First-principles data

When monoclinic intermetallic Nb2CrW2 (space group C2/m) is calculated with r²SCAN, the mean bond length at the Cr site for 8-fold coordination is 2.720 angstrom and the mean bond length at the Nb site for 8-fold coordination is 2.766 angstrom.